Computed values

DD-r2SCAN gives a Fe dopant on a Ga site (Fe_{Ga}) in beta-Ga₂O₃ (minimum-energy configuration at every charge state) (remark: the supercell may bias an open shell's anisotropy; not checked against measurements) a lowest principal value of the elastic dipole (positive if it expands the crystal) (charge -1, Fermi level at the valence band top) of 5.1 eV, a middle principal value of the elastic dipole (positive if it expands the crystal) (charge -1, Fermi level at the valence band top) of 5.8 eV and a highest principal value of the elastic dipole (positive if it expands the crystal) (charge -1, Fermi level at the valence band top) of 8.7 eV.

r2SCAN meta-GGA predicts that a Co interstitial defect (Coᵢ) in o-HfO₂ (space group #29) (lowest-energy structure on the migration pathway) (remark: the supercell may bias an open shell's anisotropy; not checked against measurements) has a lowest principal value of the elastic dipole (positive if it expands the crystal) (charge +3, Fermi level at the valence band top) of 12.0 eV, a middle principal value of the elastic dipole (positive if it expands the crystal) (charge +3, Fermi level at the valence band top) of 15.8 eV and a highest principal value of the elastic dipole (positive if it expands the crystal) (charge +3, Fermi level at the valence band top) of 37.7 eV.

RPBE predicts that the vacancy-Nb pair (V_{Ru}–Nb_{Ru}) in Ru (lowest-energy structure on the migration pathway) (remark: a rival form or path lies close; the same calculation in PBEsol missed its lab check) has a lowest principal value of the elastic dipole (positive if it expands the crystal) of -2.7 eV, a middle principal value of the elastic dipole (positive if it expands the crystal) of -0.9 eV and a highest principal value of the elastic dipole (positive if it expands the crystal) of 2.5 eV.

DD-r2SCAN predicts that F on O's site next to a vacancy of O in alpha-Al2O3 (space group R-3c) (in its lowest form at each charge) (remark: the supercell may bias an open shell's anisotropy; not checked against measurements) has a lowest principal value of the elastic dipole (positive if it expands the crystal) (charge 0) of -1.7 eV, a middle principal value of the elastic dipole (positive if it expands the crystal) (charge 0) of 3.4 eV and a highest principal value of the elastic dipole (positive if it expands the crystal) (charge 0) of 17.0 eV.